crystal & symmetry & system & theory & remark & net μ$_{spin}$ per cell [μ_B] & maximum local spin moment [μ_B] \\
\hline
chalcopyrite BCuSe$_{2}$ & I$\bar{4}$2d & Cl$_\text{Se}$, 1 in 16 & DFT (r2SCAN) & doubtful & 0.333 & 0.061 \\
elpasolite CuF$_{6}$NaRb$_{2}$ & - & Au$_\text{Cu}$, 1 in 4 & DFT (r2SCAN) & - & 4 & 1.149 \\
Al$_{4}$AsP$_{3}$ & I$\bar{4}$2m & Ti$_\text{Al}$, 1 in 16 & DFT (LDA) & - & 0.998 & 0.740 \\
SrGa2B2O7 & R32 & Ge substituting for Ga, 12.5% Ge & DFT (LDA) & - & 0.984 & 0.192 \\
BaOSr$_{2}$ & Fd$\bar{3}$m & K$_\text{Sr}$, 1 in 16 & MS-PBEl & doubtful: the moment doesn't fit the electron count, so bands are partly filled on this k-mesh & 7.75 & 0.067 \\
GeN$_{4}$Si$_{2}$ & P2$_{1}$/m & Ga$_\text{Si}$ (site 2 of 2), 25% Ga & DFT (r2SCAN) & - & 1 & 0.267 \\
In$_{8}$P$_{7}$Sb & R3m & neutral Va$_\text{In}$ (site 7 of 8), 48-atom cell & r2SCAN+rVV10 & doubtful & 0.002 & 0.001 \\
AlO$_{6}$Pb$_{2}$Ta & R$\bar{3}$ & Ge$_\text{Al}$, 1 in 4 & DFT-PBEsol & doubtful: the moment doesn't fit the electron count, so bands are partly filled on this k-mesh & 0.774 & 0.062 \\
Ca$_{2}$MnSe$_{4}$Sn & P2/m & neutral O$_\text{i}$, 32-atom cell & r2SCAN+rVV10 & - & 20 & 4.576 \\
Cr$_{5}$S$_{8}$ & C2/m & Se$_\text{S}$ (site 2 of 3), 1 in 16 & HISS & not the ground state & 28 & 3.048 \\
BiK$_{2}$Rb & Fm$\bar{3}$m & neutral Va$_\text{Rb}$, 32-atom cell & DFT (LDA) & doubtful & 0.007 & 0.001 \\
tetragonal zircon BiO$_{4}$V & - & W$_\text{V}$, 25% W & LDA+U & - & 1 & 0.440 \\